Crystal  Case  Theory  Remark  Result
(102) twin boundary in C54 TiSi2  with a the shortest axis and c the longest  r²SCAN  -  shortest Si–Si interatomic distance 2.35 Å; minimum Si–Ti separation 2.42 Å; shortest Ti–Ti interatomic distance 3.08 Å
Σ9 (5 5 11)/(1 1 13)[1-10] asymmetric tilt grain boundary in diamond-cubic Si  -  r²SCAN  a lower structure may exist  minimum Si-Si distance 2.31 Å